Simulation summary

(111)-oriented fcc In surface, 10.7 Å thick
functional: PBE
density of electronic states g(E) within roughly 0.2 eV on either side of the Fermi level: 0.393 states/eV per atom

(110)-oriented tetragonal CrTiN₂ surface in P4/mmm, 6.2 Å thick
functional: PBEsol
density of electronic states g(E) within roughly 0.2 eV on either side of the Fermi level: 0.515 states/eV per atom
spin polarisation near the Fermi level: 42.83 %
maximum local spin moment: 2.684 μB

WGeSi, thin (001)-oriented layer, ~12 Å slab cut parallel to {110} of the tetragonal parent structure, with Hf occupying the outermost Ge sites
functional: PBEsol
density of electronic states g(E) within roughly 0.2 eV on either side of the Fermi level: 0.933 states/eV per atom

TiPtSi2 in Pmc21, (010) surface, 6.6 Å film
functional: PBE
remark: doubtful
density of electronic states g(E) within roughly 0.2 eV on either side of the Fermi level: 0.466 states/eV per atom

B19 TiPt in Pmma, (100) surface, 9.1 Å film
functional: LDA
remark: doubtful: the cells may differ in a second way, such as a distortion that only some of them made, so their differences needn't come from the stated change
density of electronic states g(E) within roughly 0.2 eV on either side of the Fermi level: 1.224 states/eV per atom

(110)-oriented tetragonal HfTiRuCu surface in P4mm, 6.6 Å thick
functional: PBE
density of electronic states g(E) within roughly 0.2 eV on either side of the Fermi level: 0.892 states/eV per atom

(101)-oriented tetragonal MoN surface in I4/mmm, 8.3 Å thick
functional: PBE
density of electronic states g(E) within roughly 0.2 eV on either side of the Fermi level: 0.687 states/eV per atom

Cu₃Sn, thin (0001)-oriented layer, approximately 8 Å thick, with Ga on the outermost Sn sites
functional: PBE
density of electronic states g(E) within roughly 0.2 eV on either side of the Fermi level: 0.451 states/eV per atom

(001)-oriented face-centered cubic Pt surface, 5.9 Å thick
functional: r²SCAN+SOC
density of electronic states g(E) within roughly 0.2 eV on either side of the Fermi level: 1.661 states/eV per atom

TiGeSi in F222, (110) surface, 6.4 Å film
functional: PBEsol
density of electronic states g(E) within roughly 0.2 eV on either side of the Fermi level: 0.508 states/eV per atom

NiSi, thin (001)-oriented layer, approximately 14 Å thick, with Pd on the outermost Ni sites
functional: PBE+rVV10L
density of electronic states g(E) within roughly 0.2 eV on either side of the Fermi level: 0.333 states/eV per atom

CoTi, thin (110)-oriented layer, thickness ≈ 8 Å
functional: PBEsol
density of electronic states g(E) within roughly 0.2 eV on either side of the Fermi level: 0.877 states/eV per atom

1T-NbS2 in P-3m1, sheet, 1 layer
functional: r2SCAN
density of electronic states g(E) within roughly 0.2 eV on either side of the Fermi level: 0.579 states/eV per atom

(111)-oriented L12 Fe₃Pd surface, 4.3 Å thick
functional: PBEsol
density of electronic states g(E) within roughly 0.2 eV on either side of the Fermi level: 1.425 states/eV per atom
spin polarisation near the Fermi level: -68.26 %
maximum local spin moment: 2.854 μB

tetragonal CoSe in P4/nmm, ultrathin sheet, 3L
functional: LDA
remark: doubtful: the average over energy may be far from the value at the Fermi level itself, and can even change the other way
density of electronic states g(E) within roughly 0.2 eV on either side of the Fermi level: 1.141 states/eV per atom

(001)-oriented monoclinic Ni₃Sn₄ surface in C2/m, 10.2 Å thick
functional: LDA
density of electronic states g(E) within roughly 0.2 eV on either side of the Fermi level: 0.648 states/eV per atom

orthorhombic Zr₂NbCN₂ in Imm2
functional: LDA
density of electronic states g(E) within roughly 0.2 eV on either side of the Fermi level: 0.332 states/eV per atom

(112̄0)-oriented hexagonal NiFe surface in P6̄m2, 6.2 Å thick
functional: PBEsol
remark: doubtful
density of electronic states g(E) within roughly 0.2 eV on either side of the Fermi level: 1.066 states/eV per atom
spin polarisation near the Fermi level: -67.83 %

(100)-oriented monoclinic CoNiSi₂ surface in P2₁, 4.4 Å thick
functional: PBE
density of electronic states g(E) within roughly 0.2 eV on either side of the Fermi level: 0.578 states/eV per atom

Nb4V2C3 in C2/m, (110) surface, 6.0 Å film
functional: r2SCAN
density of electronic states g(E) within roughly 0.2 eV on either side of the Fermi level: 0.836 states/eV per atom

InSb, thin (010)-oriented layer, approximately 9 Å thick, with As on the outermost Sb sites
functional: PBE
remark: doubtful
density of electronic states g(E) within roughly 0.2 eV on either side of the Fermi level: 0.497 states/eV per atom

WMo2ReS8 in Pm, sheet, 1 layer
functional: PBE+D3(BJ)
density of electronic states g(E) within roughly 0.2 eV on either side of the Fermi level: 0.400 states/eV per atom

TaSi2 in I4/mmm
functional: r2SCAN
density of electronic states g(E) within roughly 0.2 eV on either side of the Fermi level: 0.257 states/eV per atom
Fermi-surface average of vF: 8.173 10⁵ m/s

FeTe₂, thin (010)-oriented layer, thickness ≈ 9 Å
functional: PBEsol
density of electronic states g(E) within roughly 0.2 eV on either side of the Fermi level: 0.975 states/eV per atom
spin polarisation near the Fermi level: -43.56 %
maximum local spin moment: 1.405 μB

cubic WMn₂Sn in Fm3̄m
functional: r2SCAN
remark: doubtful
density of electronic states g(E) within roughly 0.2 eV on either side of the Fermi level: 0.201 states/eV per atom

(110)-oriented B2 CoFe surface, 8.0 Å thick
functional: PBE
density of electronic states g(E) within roughly 0.2 eV on either side of the Fermi level: 0.679 states/eV per atom
spin polarisation near the Fermi level: -54.35 %
maximum local spin moment: 2.913 μB

(112̄0)-oriented Nb₂SC MAX phase surface, 4.9 Å thick
functional: PBEsol
density of electronic states g(E) within roughly 0.2 eV on either side of the Fermi level: 0.486 states/eV per atom

(110)-oriented B1 HfC surface, 4.9 Å thick
functional: PBE
density of electronic states g(E) within roughly 0.2 eV on either side of the Fermi level: 0.470 states/eV per atom

(112̄0)-oriented rhombohedral Si₃C surface in R3m, 13.2 Å thick
functional: r2SCAN
density of electronic states g(E) within roughly 0.2 eV on either side of the Fermi level: 0.205 states/eV per atom

(010)-oriented orthorhombic PdNiSi₂ surface in Pmmn, 4.9 Å thick
functional: PBEsol
density of electronic states g(E) within roughly 0.2 eV on either side of the Fermi level: 0.460 states/eV per atom

(101̄0)-oriented trigonal PtCuSn₂ surface in P3̄m1, 10.6 Å thick
functional: LDA
remark: doubtful: the k-mesh, or the interpolation on it, may be too coarse
density of electronic states g(E) within roughly 0.2 eV on either side of the Fermi level: 0.469 states/eV per atom

(001)-oriented rock-salt ScP surface in Fm3̄m, 8.0 Å thick
functional: r2SCAN
density of electronic states g(E) within roughly 0.2 eV on either side of the Fermi level: 0.071 states/eV per atom